First-principles data

Within PBE, SnSiGe2 in Pmm2 is found to have a lattice constant a of 4.154 Å, a unit cell dimension b of 4.204 Å and a unit-cell parameter c of 5.928 Å.
orthorhombic TiSnS4(110) surface in Imma (d_slab = 5.0 Å) was studied in HSE06, where its calculated energy gap equals 1.58 eV.
Within PBE, MgZnO2 in P-6m2 is found to have a lattice constant a of 3.511 Å, a unit-cell parameter c of 4.346 Å, a mass per unit volume of 4.356 g/cm^3, an avg. NN distance rNN of 2.027 Å and a minimum nearest-neighbour distance of 2.027 Å.
Within r2SCAN, a neutral carbon-on-nitrogen antisite defect in rhombohedral ZrNbCN in R3m (periodic cell with 28 atoms) is found to have an electronic density of states near the Fermi level (within about 0.4 eV) of 0.301 states/eV per atom.
rhombohedral LiBiTi2O6 in R3 was studied in SevenNet-l3i5 (machine-learned potential), where its formation enthalpy equals -2.44 eV/atom.
A neutral hafnium vacancy defect in monoclinic HfZrO4 in Pc (relative to the pure elements, supercell of 24 atoms) was studied in SevenNet-l3i5 (machine-learned potential), where its E_f equals 15.87 eV.
Bi2Sb2STe5 in Pm was studied in HSE06@PBE, where its calculated minimum direct band gap equals 0.634 eV.
Within PW91, monoclinic Na4BaSrCd2Sb4 in Pm (remark: doubtful: it includes the strain energy of another functional's geometry) is found to have a ΔH_mix relative to Na2SrCdSb2 (Pmc21) and Na2BaCdSb2 (Pmc21) of 1.366 meV/atom.
Within PBE+D3(BJ), orthorhombic Sn2S3Se in Imm2 (remark: doubtful: it includes the strain energy of another functional's geometry) is found to have a formation enthalpy of -0.49 eV/atom.
Within PBE, trigonal NiAuSn2(11-20) surface in P-3m1 (d_slab = 12.5 Å) is found to have an avg. NN distance rNN of 2.627 Å, a film thickness (nucleus to nucleus) of 10.52 Å and a minimum nearest-neighbour distance of 2.562 Å.
2H-ZnSe(11-20) surface (d_slab = 6.0 Å) was studied in r2SCAN, where its surface energy equals 0.41 J m-2. Experimentally, ZnSe (F-43m) has a surface energy of 0.6 J/m² ((110) face, fracture energy, fracture experiments).
Within SevenNet-0 (machine-learned potential), orthorhombic In3PSb2 in Imm2 is found to have a formation enthalpy of -0.12 eV/atom.
A neutral Al-on-In antisite (site 2 of 3) in In5AlSb6 in Pmm2 (24-atom cell) was studied in PBE0 (remark: doubtful: the step to a band edge, which was taken from another method's bands, may not hold here), where its calculated largest spacing between adjacent energy levels near the Fermi level equals 1.412 eV and its calculated gap between the highest occupied and lowest unoccupied levels equals 1.412 eV.
The (100) surface of HfZrAs4 in Pmn21 (5.5 Å film) was studied in PBEsol, where its electronic density of states near the Fermi level (within about 0.2 eV) equals 0.438 states/eV per atom.
Within LDA, a neutral Mo vacancy (next to 3 S and 3 Se) in TiMoS2Se2 in P3m1 (36-atom cell) is found to have an electronic density of states near the Fermi level (within about 0.4 eV) of 0.487 states/eV per atom.
Within LDA, an atomically thin sheet of rhombohedral BiSbSTe2 in R3m (number of layers: 2) (remark: doubtful) is found to have a CBM depth below vacuum of 4.07 eV.